Calculated properties

Q: What does ωB97X-D3(BJ) give for the abstraction ZrCl4(g) + SiH3(g) → ZrCl3(g) + SiH3Cl(g)?
A: The q_Zr (Hirshfeld, product 1) is 0.58 e, the Si-Cl distance (new bond, second product) is 2.05 Å, the MBO of the newly formed Si–Cl bond in product 2 is 1.13 and the Hirshfeld atomic charge of Si in the second reaction product is 0.34 e.